We ran hybrid DFT (HSE06) on Si on B's site next to interstitial H in BN in F-43m (charge +1, spin 1/2, about C3v symmetry, nucleus: N with 4 B at 1.57 Å, 3.16 Å from the atom with the most spin, mean of 3 alike) (remark: this charge is never the stable one) and found that its isotropic ¹⁴N hyperfine coupling a is 4.53 MHz, its axial ¹⁴N hyperfine coupling b (A∥ = a + 2b) is 0.18 MHz, its quadrupole coupling eQVzz/h of ¹⁴N is 0.24 MHz, its field-gradient asymmetry η is 0.38, its net spin on the atom (in its Voronoi cell) is 0.002 electrons and its net s spin on the atom (in its PAW sphere) is 0.001 electrons.
We ran PBEsol on HSE06 geometries on substitutional Os on the Al site (OsAl) in wurtzite AlN in P6₃mc, #186 (charge +3, spin 1, about C3v symmetry, nucleus: N with 4 Al at 1.86 to 1.91 Å, 3.7 Å from the atom with the most spin, mean of 6 alike) and found that its isotropic ¹⁴N hyperfine coupling a is 0.70 MHz, its axial ¹⁴N hyperfine coupling b (A∥ = a + 2b) is 0.29 MHz, its quadrupole coupling eQVzz/h of ¹⁴N is 0.12 MHz and its net spin on the atom (in its Voronoi cell) is 0.011 electrons.